harmonic transition-state theory on optB88-vdW//rev-vdW-DF2 run on reaction Hf(CH3O)(MeCp)2(CH3)* → Hf(CH3O)(MeCp)2(CH2)* + H* on Hf/N-terminated HfN(100) (remark: the same calculation in rev-vdW-DF2 missed its lab check on barriers) finished: log10 of the forward rate constant in s⁻¹ (200 °C) = 2.8, log10 of the forward rate constant in s⁻¹ (300 °C) = 4.6, log10 of the forward rate constant in s⁻¹ (400 °C) = 5.8, log10 of the backward rate constant in s⁻¹ (300 °C, per site at unit coverages) = 4.7, log10 of the reaction probability per collision from the gas (300 °C) = 0.0
HSE06 on r²SCAN+rVV10 geometries run on polar orthorhombic (Pca21) HfO2 with Sr on 3.12% of the cation sites and Mo on 3.12% of the cation sites, stress-free, one quasi-random Hf30SrMoO64 cell, uniform polarization reversal with the polar and spacer layers swapping roles (remark: not checked against measurements; may be too low, as this method's own top may lie elsewhere; another path to the same state is lower) finished: switching barrier = 27.3 meV per formula unit
r²SCAN+rVV10 run on polar orthorhombic (Pca21) Hf0.5Zr0.5O2 with Ca on 6.25% of the cation sites and compensating vacancies on 3.12% of the O sites, (001) film at 0% biaxial strain, one quasi-random Hf15Zr15Ca2O62 cell, uniform polarization reversal through the tetragonal structure finished: mean travel of the anions relative to the cations = 0.462 Å, effective charge of an anion over its travel = -1.97 e
DFT (PBEsol) run on Sb-doped wurtzite GaN with Sb on 16.7% of cation sites, unstressed, one Ga40Sb8N48 SQS, +P to −P along the lowest unconstrained path located, 48 f.u. switched (remark: not checked against measurements; may not be the barrier out of the starting state; the saddle is unconfirmed) finished: switching barrier = 60.3 meV per formula unit
G0W0@ωB97X-D3(BJ)//ωB97X-D3(BJ) run on gaseous InMe(NEt2), name: (diethylamido)(methyl)indium (remark: not checked against measurements) finished: binding energy of occupied level 1 (counted from the highest, with levels of like energy grouped) = 7.2 eV, binding energy of occupied level 2 (counted from the highest, with levels of like energy grouped) = 7.7 eV, binding energy of occupied level 3 (counted from the highest, with levels of like energy grouped) = 9.5 eV, binding energy of occupied level 4 (counted from the highest, with levels of like energy grouped) = 10.1 eV, binding energy of occupied level 5 (counted from the highest, with levels of like energy grouped) = 11.8 eV, binding energy of occupied level 6 (counted from the highest, with levels of like energy grouped) = 11.9 eV
r²SCAN+rVV10 run on C on an outer site of N in free-standing monolayer WSi2N4 (remark: a shallow level, mostly set by the cell's size; depends on the cell's size; such values missed their lab check) finished: transition level above valence band (0/-1) = 0.39 eV, transition level below conduction band (0/-1) = 1.85 eV, transition level relative to the vacuum level (0/-1) = -4.83 eV
hybrid DFT (HSE06) run on zinc-blende aluminum arsenide, Re_Al (remark: spin-orbit coupling matters here, and is left out; less sure for a partly filled d or f shell; a charge may not be stable) finished: transition level above valence band (+2/+1) = 0.21 eV, transition level below conduction band (+2/+1) = 1.88 eV, transition level above valence band (0/-1) = 1.98 eV, transition level below conduction band (0/-1) = 0.11 eV
HSE06 on r²SCAN+rVV10 geometries run on substitutionally doped 2H-MoS2 (P63/mmc, Sb on S, site fraction 6.25%, N_Sb = 2.3×10²¹ cm⁻³), bulk layered material, ordered neutral dopants, lattice constants fixed at pristine r2SCAN+rVV10 values, SOC neglected (remark: not checked against measurements; its carriers just fill a band of the ordered array, and might be free in a random alloy) finished: shift of the valence band edge on doping (aligned at the host's cores) = 0.245 eV, spectral weight kept by the valence band edge = 92 %, share of the valence band edge on Sb = 5.0 %, shift of the conduction band edge on doping (aligned at the host's cores) = -0.002 eV, spectral weight kept by the conduction band edge = 91 %, share of the conduction band edge on Sb = 4.0 %
hybrid DFT (HSE06) run on oxygen-vacancy–hydrogen complex near the interface of an amorphous La2O3 film on amorphous SiO2, 6.0 Å from interface 1 on the amorphous SiO2 side (remark: one site in one model; not checked against measurements) finished: binding energy (positive if bound) relative to a free H atom (charge 0 before and after) = 1.48 eV
r²SCAN molecular dynamics run on cubic boron nitride (F-43m), boron recoil atom, E_recoil = 51.4 eV, single run, T = 0 K, N = 184 atoms, CN = 4 (N), PKA direction [1 1 0.17], 28° off the PKA→N bond vector, impact parameter b = 0.3 Å to B 2.5 Å ahead finished: time of the highest potential energy = 28.6 fs, distance of the struck atom from its site (at the highest potential energy) = 3.51 Å, closest B-B approach in the cell = 1.11 Å, closest B-N approach in the cell = 0.96 Å, closest N-N approach in the cell = 1.86 Å
rev-vdW-DF2 run on low-cristobalite SiO2(101) (single-silanol coverage: 4.9 nm⁻²), band of the skeletal bend at Al bonded to C and three O (mixed with the rock of CH3 bonded to C; one mode per cell) at the reacting site after the step O-SiMe3* + [AlMe2(OiPr)]2 → O-Al2Me3(OiPr)2* + SiMe4 (earlier: SiMe3(NMe2) binds at O-H and loses NMe2 as HNMe2), supercell cross-section 1.6 nm² (remark: such values missed their lab check in r2SCAN+rVV10; the product may have lower forms; less sure, as it couples to atoms that were held) finished: harmonic wavenumber = 333 cm-1
harmonic transition-state theory on r²SCAN+rVV10//rev-vdW-DF2 run on reaction CH3OH* + Cl* → CH3O* + HCl* on Ru(0001) precovered with 5.9 Cl per nm², cell cross-section 1.02 nm^2 (remark: the same calculation in rev-vdW-DF2 missed its lab check on clean surfaces' barriers; the saddle has no imaginary mode on a rigid slab; the barrier may be too low, as DFT didn't follow the whole path; DFT didn't follow the whole path; the saddle is mainly another motion than the bond's breaking) finished: log10 of the forward rate constant in s⁻¹ (200 °C, per site at unit coverages) = -5.8, log10 of the forward rate constant in s⁻¹ (300 °C, per site at unit coverages) = -2.7, log10 of the forward rate constant in s⁻¹ (400 °C, per site at unit coverages) = -0.5, log10 of the backward rate constant in s⁻¹ (300 °C, per site at unit coverages) = 5.9